Simulation summary

With r2SCAN meta-GGA, we obtain for a (221)-oriented Nb₆SbSn surface (Pm3̄, cubic) a vacuum work function of 3.9 eV.
Calculations on a (101)-oriented B₂NiW surface (Pnma, orthorhombic) (ISPIN = 1) with r2SCAN meta-GGA yield a vacuum work function of 4.6 eV.
Calculations on a (210)-oriented B₂MoNi surface (Pnma, orthorhombic) (ISPIN = 1) with r2SCAN meta-GGA yield a vacuum work function of 4.8 eV.
In the lab, Nb (Im-3m) shows a work function of 4.01 eV (wire, thermionic emission). Calculations on the (321) surface of niobium (Nb) with r2SCAN meta-GGA yield a vacuum work function of 4.1 eV.
With r2SCAN meta-GGA, we obtain for a (201)-oriented B₂NbNi surface (Pnma, orthorhombic) (ISPIN = 1) a vacuum work function of 4.7 eV.
Calculations on the (001) surface of La3CuGe2 (Pnma) with r2SCAN meta-GGA yield a vacuum work function of 3.1 eV.